non-crystalline In–Ga–Zn oxide with [In]:[Ga]:[Zn] = 2:1:2, O atom (bonded to 1 In, 1 Ga and 2 Zn; 3.63 Å from the defect) at an O vacancy (charge +2; the missing O was bonded to 1 Ga and 3 Zn; nearest metals Ga at 1.8 Å, Zn at 2.0 Å, Zn at 2.2 Å, Zn at 2.7 Å and In at 3.6 Å) by r2SCAN (remark: such values missed their lab check; a learned potential made the glass) => nuclear quadrupole coupling constant C_Q of ¹⁷O 3.07 MHz, quadrupole asymmetry parameter η 0.38